Calculated properties

Formula; Space group; System; Theory; Remark; Result; expt.
TiV2O6; C2/m; -; r2SCAN+U; -; mean atomic volume 10.6 Å³/atom; -
CHA-type SiO2; -; -; r2SCAN+rVV10; -; "ρ 1.52 g/cm^3; decomposition energy ΔEd (compound minus competing phases) 50 meV per atom; E_coh per atom 6.51 eV atom⁻¹"; "SiO2 (amorphous, fused quartz): density 2200 kg/m³, or 2.2 g/cm³ (298 K); SiO2 (α): cohesive energy 1851 kJ/mol (0 K, from formation enthalpies)"
ScIrZnGa; F-43m; (100) surface; DFT (r2SCAN); -; vacuum work function 3.53 eV; -
Ba2MnAlN3; P-1; -; DFT (r2SCAN); -; net spin moment 0.00 μB per atom; -
V3CN2; P63/mmc; -; DFT (r2SCAN); -; "ρ 6.10 g/cm^3; decomposition energy ΔEd (compound minus competing phases) 58 meV per atom; E_coh per atom 6.25 eV atom⁻¹; DOS(EF) 0.28 per eV per atom"; -
AlCrGeSe5; P2/c; -; r2SCAN+rVV10; the magnetic order is undecided; "largest local moment 2.96 μB; magnetization 0.00 T; energy change from FM to the most stable non-FM ordering 0.0 meV per magnetic atom"; -
Sc7Ni3P3S5; Pm; -; DFT (r2SCAN); -; mean atomic volume 17.3 Å³/atom; -
Cu3ZnSi4O12; Pmn21; -; r2SCAN+U; -; mean atomic volume 11.7 Å³/atom; -
Li2NiFe2O5; C2/m; -; r2SCAN+U; -; net spin moment 1.00 μB per atom; -
Nb2V4InSn; Pmmn; -; PBEsol+DMFT at 600 K with a fixed double counting, paramagnetic; -; "paramagnetic DMFT band gap 0.0 eV; m*/m_DFT from DMFT 1.52; DMFT electronic specific heat coefficient per formula unit 35.4 mJ/(mol K²); largest equal-time local moment along one axis in DMFT 2.02 μB; largest long-lived local moment of the paramagnet along a single axis from dynamical mean-field theory 0.53 μB"; -
MgBO2F; Cmc21; -; DFT (r2SCAN); -; "ρ 2.67 g/cm^3; decomposition energy ΔEd (compound minus competing phases) 111 meV per atom; E_coh per atom 5.85 eV atom⁻¹"; -
Ca2TiReO6; P-1; -; DFT (r2SCAN); -; bulk elastic modulus 169 GPa; -
BaHfSnTe5; Pmc21; -; DFT (r2SCAN); -; "ρ 6.10 g/cm^3; decomposition energy ΔEd (compound minus competing phases) 91 meV per atom; E_coh per atom 3.78 eV atom⁻¹"; -
MgScZrN3; R3m; -; DFT (r2SCAN); -; net spin moment 0.00 μB per atom; -
Mg2WSe5; P2; -; r2SCAN+rVV10; -; "ρ 5.09 g/cm^3; decomposition energy ΔEd (compound minus competing phases) 68 meV per atom; E_coh per atom 4.10 eV atom⁻¹"; -
GeWO4; C2/m; -; hybrid DFT (HSE06); -; net spin moment 0.00 μB per atom; -
Rb3Y2(AsO4)3; R-3c; -; DFT (r2SCAN); -; formation energy -2.30 eV atom⁻¹; -
PbAuScO5; P4212; no spin; r2SCAN+rVV10; -; "ρ 9.40 g/cm^3; E_coh per atom 4.80 eV atom⁻¹; DOS(EF) 0.036 per eV per atom"; -
WMoO5; P21/c; -; r2SCAN+rVV10; -; formation energy -2.20 eV atom⁻¹; -
NbCu4; I-4; -; DFT (r2SCAN); -; net spin moment 0.00 μB per atom; -
La4CuP4O; Cm; -; r2SCAN+rVV10; -; formation energy -1.85 eV atom⁻¹; -
NiGaSbS4; Pnma; -; r2SCAN+rVV10; -; formation energy -0.51 eV atom⁻¹; -
Sr2ZrSe4; P21/c; -; DFT (r2SCAN); -; "ρ 4.95 g/cm^3; decomposition energy ΔEd (compound minus competing phases) 51 meV per atom; E_coh per atom 4.75 eV atom⁻¹"; -
Sc6Ge; C2/m; -; DFT (r2SCAN); -; "largest local moment 0.41 μB; magnetization 0.00 T; magnitude of the spin polarisation of the Fermi-level density of states 0.00 %; energy change from FM to the most stable non-FM ordering -14 meV per magnetic atom"; -